Simulation summary

- Ba2SrPbS4 (Imma): r2SCAN+rVV10 average Bader volume per Ba atom 26.9 Å³, average Bader volume per Sr atom 19.3 Å³, average Bader volume per Pb atom 26.0 Å³, average Bader volume per S atom 34.4 Å³
- Ho2Au (Pnma): DFT (r2SCAN) average Bader volume per Ho atom 19.3 Å³, average Bader volume per Au atom 37.7 Å³